Simulation summary

Y$_{2}$Ru$_{3}$Ge (yttrium ruthenium germanide) in R-3m / DFT (r2SCAN) / Ru–Ge nearest-neighbor distance: 2.61 angstrom / Y–Ru nearest-neighbor distance: 3.05 angstrom